Computed values

Cs1 Fe1 Mo2 O8 (P$\bar{3}$), neutral V$_\text{O}$ (4-fold site), 36-atom supercell, elemental reference states by r2SCAN+rVV10 (remark: not the ground state; doubtful: the cell isn't fully relaxed) => formation energy E<sub>f</sub> 4.54 eV
HfV<sub>2</sub>SnS<sub>8</sub> (Pm, no. 6), nanosheet, 2-layer stack by r2SCAN meta-GGA => E<sub>vac</sub> − E<sub>F</sub> 6.32 eV